When V4Mo3Ir [No. 123] is calculated with SevenNet-0 (machine-learned potential), the softest optical mode frequency at q = 0 (negative if unstable) is 54.31 1/cm.

When NaMoIn2F6 [No. 225] is calculated with MACE-MPA-0 (machine-learned potential), the softest optical mode frequency at q = 0 (negative if unstable) is -53.22 1/cm.

When Ti6Cd2C [No. 225] is calculated with MACE-MPA-0 (machine-learned potential), the softest optical mode frequency at q = 0 (negative if unstable) is 97.85 1/cm.

When Fe7Al [No. 139] is calculated with r²SCAN (remark: doubtful), the softest optical mode frequency at q = 0 (negative if unstable) is 179.5 1/cm.

We ran PET-MAD-S 1.6 (machine-learned potential) on PbCdSe2 [No. 122] and found that its softest optical mode frequency at q = 0 (negative if unstable) is 25.45 1/cm.

We ran SevenNet-l3i5 (machine-learned potential) on Gd6Cu2ZnAg3 [No. 107] and found that its softest optical mode frequency at q = 0 (negative if unstable) is 36.33 1/cm.

We ran rVV10 on C10H4Br4N2 [Cc] and found that its softest optical mode frequency at q = 0 (negative if unstable) is 30.94 1/cm.

We ran SevenNet-0 (machine-learned potential) on TbPd4Au [No. 216] and found that its softest optical mode frequency at q = 0 (negative if unstable) is -31.97 1/cm.

We ran PBEsol on CoAl8 [No. 139] and found that its softest optical mode frequency at q = 0 (negative if unstable) is 115.5 1/cm.

We ran HSEsol on Ti2V3Cu [R-3m] and found that its softest optical mode frequency at q = 0 (negative if unstable) is 113.8 1/cm.

We ran SevenNet-l3i5 (machine-learned potential) on Rb2UO4 [Cmmm] and found that its softest optical mode frequency at q = 0 (negative if unstable) is 47.65 1/cm.

We ran PET-OMat-S (machine-learned potential) on PdNiIn4 [No. 123] and found that its softest optical mode frequency at q = 0 (negative if unstable) is 77.44 1/cm.

We ran PET-OMat-S (machine-learned potential) on Mo2CuAl2Ga [No. 139] and found that its softest optical mode frequency at q = 0 (negative if unstable) is -37.47 1/cm.

When LaLuH2O2S2 [No. 6] is calculated with MACE-MPA-0 (machine-learned potential), the softest optical mode frequency at q = 0 (negative if unstable) is 63.19 1/cm.

We ran MACE-MPA-0 (machine-learned potential) on PdAg6Au2In3 [No. 156] and found that its softest optical mode frequency at q = 0 (negative if unstable) is 22.35 1/cm.

We ran PET-OMat-S (machine-learned potential) on Hf3Ga2 [No. 127] and found that its softest optical mode frequency at q = 0 (negative if unstable) is 79.60 1/cm.

We ran PBEsol on KCuH3 [I4/mmm] and found that its softest optical mode frequency at q = 0 (negative if unstable) is 78.42 1/cm.

When Zr3C2 [No. 127] is calculated with PBEsol, the softest optical mode frequency at q = 0 (negative if unstable) is 155.4 1/cm.

When W4NiGaS8 [F-43m] is calculated with MACE-MPA-0 (machine-learned potential), the softest optical mode frequency at q = 0 (negative if unstable) is 94.83 1/cm.

When WGaCl6 [F-43m] is calculated with PBEsol, the softest optical mode frequency at q = 0 (negative if unstable) is -57.48 1/cm.

We ran HSE06 on FePt2Pd [No. 47] and found that its softest optical mode frequency at q = 0 (negative if unstable) is 80.61 1/cm.

We ran MACE-MPA-0 (machine-learned potential) on ScTaNi4Ga2 [No. 187] and found that its softest optical mode frequency at q = 0 (negative if unstable) is 96.19 1/cm.

When KInBa2Br6 [R3] is calculated with PET-OMAD-S (machine-learned potential), the softest optical mode frequency at q = 0 (negative if unstable) is 30.27 1/cm.

When C32H30O8S2 [No. 2] (under 1 GPa) is calculated with rVV10, the softest optical mode frequency at q = 0 (negative if unstable) is 40.28 1/cm.